At the HSE06 ΔSCF on r²SCAN geometries level, Br incorporated on the O sublattice in α-Al2O3 (R-3c) (charge +1, atom: Al with 5 O at 1.75 to 2.10 Å and 1 Br at 2.31 Å, 2.3 Å from the defect) (remark: such values missed their lab check, which had only other elements) shows an Al 2p BE shift vs. pristine crystal of 0.61 eV.
According to PBEsol ΔSCF on r²SCAN geometries, an Al atom (bonded to 6 O at 1.88 to 2.02 Å; 3.0 Å into the amorphous Al2O3 from the electrode's outer plane) in a stack of amorphous Al2O3 layer between (110)-oriented molybdenum electrodes with an additional 6.2 oxygen atoms per square nanometre (remark: atoms' shifts narrowly missed their lab check; one small model of the interface; the stack has a lower, rebuilt form; the shift's zero is unsure by a few tenths of an eV; the frozen core made Al's shifts 12% off in test molecules) has an Al 2p CLS vs. mean BE in a-Al2O3 at 3–5.5 Å from the metal of -0.15 eV, an initial-state Al 2p binding-energy shift, referenced to the average in the a-Al2O3 at 3–5.5 Å from the metal of 0.07 eV and a final-state (relaxation) component of the Al 2p chemical shift referenced to the mean peak position in amorphous Al2O3 at 3 to 5.5 Å from the metal of -0.22 eV.
According to LAK ΔSCF on r²SCAN geometries, an Al atom (bonded to 4 O at 1.72 to 1.92 Å; 2.7 Å from the defect's centre; 5.3 Å into the amorphous Al2O3 from the electrode's outer plane) at an O vacancy (3.8 Å into the amorphous Al2O3 from the electrode's outer plane) in a stack of amorphous Al2O3 between TiN(001) electrodes with 5.2 more O per nm² (remark: atoms' shifts narrowly missed their lab check; one small model of the interface; the stack has a lower, rebuilt form; the shift's zero is unsure by a few tenths of an eV; the frozen core made Al's shifts 12% off in test molecules) has an Al 2p core-level shift (CLS) referenced to the average binding energy 3 to 5.5 Å from the metal in amorphous Al2O3 with the defect absent of 0.81 eV.
At the PBEsol ΔSCF on HSE06 geometries level, an Al atom (bonded to 5 O at 1.79 to 1.91 Å; 5.3 Å into the amorphous Al2O3 from the interface) in a stack of Al2O3/InAs(001) stack (In-terminated substrate) (remark: atoms' shifts narrowly missed their lab check; one small model of the interface; the frozen core made Al's shifts 12% off in test molecules) shows a core-level shift (CLS) of Al 2p from its mean binding energy at interior sites of the amorphous Al2O3 of 0.08 eV, an initial-state shift ΔE_B of the Al 2p level relative to its mean in the interior of the amorphous Al2O3 of 0.07 eV and a final-state (relaxation) component of the Al 2p chemical shift referenced to the mean peak position inside the amorphous Al2O3 of 0.01 eV.
According to PBEsol ΔSCF on r²SCAN geometries, Al on Si's site next to N on Si's site in diamond cubic Si (Fd-3m) (charge 0, atom: Al with 1 N at 2.12 Å and 3 Si at 2.47 Å, part of the defect) (remark: such values missed their lab check, which had only other elements; one k-point can split like atoms by about 0.3 eV) has a ΔE_B(Al 2p) relative to Al_Si (q = -1) of 1.46 eV.
According to PBEsol ΔSCF on HSE06 geometries, an Al atom (bonded to 4 O at 1.85 to 1.92 Å; 2.0 Å from the defect's centre; 4.6 Å into the amorphous Al2O3 from the interface) at an O vacancy (charge 0; 4.5 Å into the amorphous Al2O3 from the interface) in a stack of Al2O3 on In0.5Ga0.5As(001) with cation termination (remark: atoms' shifts narrowly missed their lab check; one small model of the interface; the alloy is an ordered stand-in; the frozen core made Al's shifts 12% off in test molecules) has a XPS binding-energy shift of Al 2p from the same atom's defect-free value of -0.46 eV, a ΔE_B^initial(Al 2p) vs. the same atom without the defect of 0.23 eV and a final-state (screening) contribution to the Al 2p binding energy shift relative to the same atom in the defect-free structure of -0.69 eV.
At the r²SCAN ΔSCF level, the Ga–vacancy complex (Ga(Al)–V(N)) in w-AlN (charge -1, atom: Al with 3 N at 1.90 to 1.96 Å, 1.8 Å from the defect) (remark: such values missed their lab check, which had only other elements) shows an Al 2p BE shift vs. pristine crystal of -0.95 eV, an Al 2p initial-state CLS vs. defect-free bulk of -0.28 eV and a ΔE_B(Al 2p) due to final-state effects (vs. the pristine host) of -0.67 eV.
At the PBEsol ΔSCF on HSE06 geometries level, an Al atom (bonded to 4 O at 1.75 to 1.81 Å; 4.8 Å into the amorphous Al2O3 from the interface) in a stack of amorphous Al2O3 on an amorphous SiO2 substrate (remark: atoms' shifts narrowly missed their lab check; one small model of the interface; the frozen core made Al's shifts 12% off in test molecules) shows a core-level shift (CLS) of Al 2p from its mean binding energy at interior sites of the amorphous Al2O3 of 0.32 eV, an initial-state shift ΔE_B of the Al 2p level relative to its mean in the interior of the amorphous Al2O3 of 0.29 eV and a final-state (relaxation) component of the Al 2p chemical shift referenced to the mean peak position inside the amorphous Al2O3 of 0.03 eV.